Computed values

Au5Ge2As3 in Pnma; r2SCAN+rVV10; formation enthalpy: 0.12 eV per atom
TiSnSi2Se6 in R3; r2SCANh; computed E_g^dir: 1.34 eV; computed band-gap energy (incl. SOC): 1.26 eV; density: 4.46 g/cm^3; energy relative to competing phases: 47 meV/atom
BaSr3Pt3Au2 in Cmcm; r²SCAN; net magnetic moment μ: 0.00 Bohr magnetons per atom
Co2(CN2)N in P-4m2, (100) facet; r²SCAN; surface energy per unit area: 0.92 J/m^2
dimolybdenum pentoxide in P-1; HSE06; computed E_g: 1.51 eV
BaNi2HfO6 in P1; r2SCAN+U (remark: the magnetic order is undecided); net magnetic moment μ: 0.05 Bohr magnetons per atom
germanium disulphide in I-42d; r2SCAN+rVV10; computed E_g^dir: 2.19 eV
PtGa2SiS6 in C2/m; r2SCAN+rVV10; density: 4.70 g/cm^3; energy relative to competing phases: 63 meV/atom; E_coh per atom: 4.22 eV per atom